ordered Sr0.2Ca0.8O in C2/m was studied in MACE-MPA-0 (machine-learned potential), where its bulk modulus equals 103 GPa.

D022 trinickel aluminide was studied in CHGNet 0.3.0 (machine-learned potential), where its bulk modulus equals 179 GPa. As measured, Ni3Al (Pm-3m) has a bulk modulus of 174 GPa.

Within DFT-PBEsol, Fe7Mo in P-6m2 is found to have a bulk modulus of 272 GPa.

NaCdCl3 in R-3 was studied in DFT-PBEsol, where its bulk modulus equals 29 GPa.

In6Se5S in P3m1 was studied in PET-OMAD-S+D3(BJ) (machine-learned potential), where its bulk modulus equals 36 GPa.

Within DFT-HSE06, Al2Mg3S6 in R3 is found to have a bulk modulus of 43 GPa.

Within PET-OMat-S (machine-learned potential), Ba4SbTe2I in P2 is found to have a bulk modulus of 24 GPa.

Within PET-MAD-S 1.6 (machine-learned potential), Zr2WHfC4 in R-3m is found to have a bulk modulus of 234 GPa.

Au4GeSb3 in Pm-3m was studied in DFT-r2SCAN, where its bulk modulus equals 93 GPa.

Within DFT-PBEsol, MoMnFeAl in F-43m is found to have a bulk modulus of 250 GPa.

Pd3Au in Cmmm was studied in DFT-PBEsol, where its bulk modulus equals 197 GPa.

Within PET-OMat-S (machine-learned potential), Cu5Au2Ni in Pmmm is found to have a bulk modulus of 146 GPa.